At the optB88-vdW//rev-vdW-DF2 level, CH₂NH₂* → CH₂NH* + H* on η2-CuAl(001) (Al/Cu-terminated, axis convention b < c < a) (remark: the same calculation in rev-vdW-DF2 missed its lab check) shows an activation barrier from the adsorbed reactant of 1.11 eV. According to r2SCAN+rVV10, the removal of one surface atom as H2O(g) on initially bare amorphous InGaZnO4, after adsorbing 7.7 HCl per nm² (1.16 nm² cell) (remark: not checked against measurements; a rebuilt layer, which a real surface needn't reach; an upper bound; one patch of a glass that a learned potential made) has a removal energy (at the easiest site found, with any ligands taken from the surface) of 1.61 eV. At the RPBE ΔSCF on r2SCAN+rVV10 geometries level, a C atom (bonded to 3 H and N; one of 2 alike) of intact adsorbed SiH3(NMe2) on bare CoSi2(111), ending in a Si-Co-Si trilayer (coverage 0.91 per nm²) (remark: not checked against measurements; at best metastable, as a reacted form is lower) shows a core-level C 1s binding-energy shift (relative to C bonded to 3 H and N in gaseous SiH3(NMe2), after adding the adsorbate-free surface's work function) of -0.64 eV. At the r2SCAN meta-GGA level, an O atom (bonded to 2 In and 1 Zn; 3.49 Å from the defect) at an O vacancy holding one H (charge +1; as H on metal; the missing O was bonded to 3 In; nearest metals In at 2.1 Å, In at 2.2 Å, In at 2.6 Å, Ga at 2.7 Å and Ga at 3.2 Å) in amorphous In-Ga-Zn oxide (In:Ga:Zn = 2:1:3) (remark: not checked against measurements; a learned potential made the glass; without the cell's charged background, about 0.2 eV higher per unit of positive charge; with the core hole its sign may differ) shows an initial-state O 1s binding-energy shift (relative to its element's mean in the defect-free film) of -0.19 eV and an initial-state O 1s binding-energy shift (relative to the same atom without the defect) of 0.15 eV. At the PBEsol + harmonic transition-state theory on rescaled r2SCAN geometries and vibrations level, migration of the nitrogen interstitial in V₂AlC [P6₃/mmc] (fastest diffusion direction, in the (001) plane, p(NH₃) = p(H₂) = 1 bar, assuming a dilute solution and no compound formation) (remark: not checked against measurements; one saddle of the network is mostly a move of host atoms, with an assumed prefactor; beyond the dilute limit, so only a formal value) shows a log10 of the permeability in atoms/(m s) (100 °C) of -4.3, a log10 of the permeability in atoms/(m s) (400 °C) of 8.1 and a log10 of the permeability in atoms/(m s) (800 °C) of 14.0. According to HSE06 hybrid DFT, Al on Si's site next to Zr on Si's site in α-quartz SiO2 [P3221] (net spin 2 μB at charge +1 and 1 μB at charge 0, in a metastable form at charge 0) (remark: it has rearranged away from the named sites; the same atoms are lower as another defect; from an extrapolated curve; such values missed their lab check) has a relaxation energy (charge +1, from the geometry of charge 0) of 1.68 eV. According to LAK on r2SCAN geometries, a Zn atom (bonded to 4 O at 1.98 to 2.02 Å) (the higher in coupling of 2 such) in amorphous indium-zinc oxide (1:5 In:Zn) (non-defective cell, melt-quench realization 5) (remark: such values missed their lab check; a learned potential made the glass) has a quadrupole coupling C_Q of ⁶⁷Zn of 18.7 MHz. At the r2SCAN meta-GGA level, an O atom (bonded to 1 In and 3 Zn; 3.28 Å from the defect) at an O vacancy (charge +2; the missing O was bonded to 1 In, 1 Ga and 2 Zn; nearest metals Zn at 1.9 Å, Zn at 2.2 Å, Ga at 2.4 Å, In at 2.6 Å and Zn at 3.1 Å) in amorphous 5:1:6 indium-gallium-zinc oxide (remark: such values missed their lab check; a learned potential made the glass) shows a quadrupole coupling C_Q of ¹⁷O of -2.28 MHz and a field-gradient asymmetry η of 0.81. At the HSE06 hybrid DFT level, a bismuth atom occupying a gallium lattice site in GaAl₃P₄ [P4̄3m] (ordered structure, atoms exchanged with the bulk elements) (remark: not checked against measurements) shows a formation energy with Fermi level in mid gap of 2.86 eV, a most stable charge with Fermi level in mid gap of 1 e, a formation energy with Fermi level at valence band top (charge +2) of 1.06 eV, a formation energy with Fermi level at valence band top (charge +1) of 1.71 eV and a formation energy with Fermi level at valence band top (charge 0) of 2.90 eV. According to PBEsol ΔSCF on HSE06 geometries, a Ga atom (bonded to 4 O at 1.85 to 1.97 Å; 3.0 Å from the defect's centre; 0.1 Å into the amorphous Al2O3 from the interface) at an O vacancy (charge +2; 1.9 Å into the amorphous Al2O3 from the interface) in a stack of amorphous Al₂O₃ film on amorphous InGa₃Zn₂O₈ (remark: atoms' shifts narrowly missed their lab check; one small model of the interface) has a core-level Ga 2p binding-energy shift (relative to the same atom without the defect) of 0.77 eV, an initial-state part of the Ga 2p shift (relative to the same atom without the defect) of 0.84 eV and a final-state (screening) part of the Ga 2p shift (relative to the same atom without the defect) of -0.07 eV. According to DD-PBE0 on HSE06 geometries, a sulfur atom occupying an oxygen lattice site in HfZrO₄ [Pc] (polar orthorhombic phase, Hf and Zr in alternate (001) planes, charge +3, spin 1/2, on the O site with 2 Hf and 1 Zr at a mean 2.11 Å, about C1 symmetry, nucleus: Hf with 6 O at 1.97 to 2.31 Å and 1 S at 2.51 Å, 2.51 Å from the atom with the most spin) (remark: this charge is never the stable one) has a net spin on the atom (in its Voronoi cell) of 0.090 electrons. According to LDA + Kubo-Greenwood on PBEsol geometries, randomly placed Cl atoms on Rh sites in RhAl [Pm-3m] (11.8 per 100 lattice sites, or 24% of the Rh sites, atoms at rest, averaged over directions) (remark: the lattice partly rebuilt itself on relaxing; a cell changed shape, which a film might not allow; not fully relaxed) has a residual resistivity of 266 μΩ cm and a residual resistivity per defect concentration of 23 μΩ cm per % of sites.